{"formula": "Zr2Co2Au", "sg": "P4/mbm", "case": "(100)-oriented surface, 3.4-Å-thick slab", "xc": "PBEsol+SOC", "E_vac − EF [eV]": 3.85}
{"formula": "PtSeTe", "sg": "C2/m", "case": "neutral hydrogen interstitial defect (H_i), 36-atom simulation cell", "xc": "TM", "near-Fermi-level density of states (DOS, window half-width ≈ 0.4 eV) [states/eV per atom]": 0.344}
{"formula": "MgTi2CrIr2Al2", "sg": "P-4m2", "xc": "DFT-PBEsol", "near-Fermi-level density of states (DOS, window half-width ≈ 0.4 eV) [states/eV per atom]": 0.483, "max. atomic spin moment ms [μ_B]": 1.270}
{"formula": "antiperovskite MgCo3C", "case": "indium substitutional on magnesium (In_Mg), doped with 25% indium", "xc": "DFT (LDA)", "near-Fermi-level density of states (DOS, window half-width ≈ 0.4 eV) [states/eV per atom]": 0.921, "spin polarisation in the vicinity of the Fermi level [%]": -14.95, "net spin magnetisation per cell [μ_B]": 2.181, "max. atomic spin moment ms [μ_B]": 0.197}
{"formula": "MgHf2Ni4Al", "sg": "P-3m1", "case": "(10-10)-oriented surface, 10.7-Å-thick slab", "xc": "HSEsol", "near-Fermi-level density of states (DOS, window half-width ≈ 0.2 eV) [states/eV per atom]": 0.415}
{"formula": "Zr3Cr2N5", "sg": "C2/m", "xc": "DFT-HSE06", "near-Fermi-level density of states (DOS, window half-width ≈ 0.4 eV) [states/eV per atom]": 0.261, "spin polarisation in the vicinity of the Fermi level [%]": 8.54, "max. atomic spin moment ms [μ_B]": 2.691}
{"formula": "LiScTiRuO6", "sg": "P21", "xc": "DFT-HSE06", "computed electronic band gap [eV]": 1.53}
{"formula": "KGeNO", "sg": "Pca21", "case": "(100)-oriented surface, 5.7-Å-thick slab", "xc": "DFT-PBEsol", "conduction band minimum below the vacuum level [eV]": 2.06}
{"formula": "Fe4Pd4Ni", "sg": "I4/mmm", "case": "(100) surface, 8.0 Å film", "xc": "HSEsol", "remark": "doubtful: the cells may be in different spin or electronic states, so their differences needn't come from the stated change", "near-Fermi-level density of states (DOS, window half-width ≈ 0.2 eV) [states/eV per atom]": 0.342, "spin polarisation in the vicinity of the Fermi level [%]": -40.14}
{"formula": "Mg4Au2Sn", "sg": "R-3m", "case": "(0001) surface, 7.7 Å film", "xc": "MS-PBEl", "E_vac − EF [eV]": 3.22}
{"formula": "Pd4AuIn3", "sg": "P4/mmm", "case": "neutral indium antisite on the palladium site (In_Pd) (site 2 of 2), 32-atom simulation cell", "xc": "DFT-HSE06", "near-Fermi-level density of states (DOS, window half-width ≈ 0.4 eV) [states/eV per atom]": 0.275}
{"formula": "InVO4-V", "case": "nickel substitutional on indium (Ni_In), 1 of 4 replaced", "xc": "DFT-PBEsol", "remark": "doubtful", "substitution energy E_sub [eV]": 3.16}
{"formula": "RbKMnF6", "sg": "F-43m", "case": "(110)-oriented surface, 11.8-Å-thick slab", "xc": "vdW-DF-C09", "total magnetic moment per atom [μ_B/atom]": 0.33}
{"formula": "rock-salt ZrN", "sg": "Fm-3m", "case": "rhodium substitutional on zirconium (Rh_Zr), 1 of 16 replaced", "xc": "DFT-r2SCAN", "a-axis length [angstrom]": 4.598, "⟨d⟩ from the doped site to its 6 NNs [angstrom]": 2.432, "relative variation of the volume per atom [%]": 0.768}
{"formula": "NbO", "case": "(110)-oriented film, thickness ≈ 10 Å", "xc": "DFT (LDA)", "E_vac − EF [eV]": 3.43}
{"formula": "Mg2Ni3Si Laves phase", "case": "neutral nitrogen interstitial defect (N_i), 24-atom simulation cell", "xc": "r2SCAN+rVV10", "near-Fermi-level density of states (DOS, window half-width ≈ 0.4 eV) [states/eV per atom]": 0.431}
{"formula": "ZrO2", "sg": "P42/nmc", "case": "gold substitutional on zirconium (Au_Zr), 1 of 16 replaced", "xc": "r2SCAN+D3(BJ)-ATM", "substitution energy E_sub [eV]": 12.88}
{"formula": "MgSc3Pt2", "sg": "Pmc21", "case": "hafnium substitutional on scandium (Hf_Sc) (site 1 of 3), 1 of 12 replaced", "xc": "r2SCAN+SOC", "substitution energy E_sub [eV]": 0.37}
{"formula": "ordered Cd0.8Hg0.2S0.8Se0.2", "sg": "Imm2", "case": "(100)-oriented surface, 8.3-Å-thick slab", "xc": "HISS", "computed electronic band gap [eV]": 2.50}
{"formula": "K3Cu2F7", "sg": "I4/mmm", "case": "neutral fluorine vacancy (V_F) (site 3 of 3), 24-atom host supercell, chemical potentials taken from the elemental phases", "xc": "DFT-HSE06", "remark": "doubtful: it includes the strain energy of another functional's geometry", "formation enthalpy [eV]": 3.89}
{"formula": "MgSc2Ir", "sg": "P4/mmm", "case": "(110)-oriented surface, 13.2-Å-thick slab", "xc": "r2SCAN+SOC", "E_vac − EF [eV]": 3.57}
{"formula": "Ti4SiC2As", "sg": "P-6m2", "case": "(11-20)-oriented surface, 6.2-Å-thick slab", "xc": "SevenNet-l3i5 (machine-learned potential)", "E_surf [J/m^2]": 2.02}
{"formula": "NaLiZnSe2", "sg": "C2/m", "xc": "DFT-r2SCAN", "cell volume per atom [Å^3/atom]": 22.2}
{"formula": "ordered TiIn0.5Al0.5", "sg": "P4/mmm", "xc": "vdW-DF2", "near-Fermi-level density of states (DOS, window half-width ≈ 0.4 eV) [states/eV per atom]": 0.882}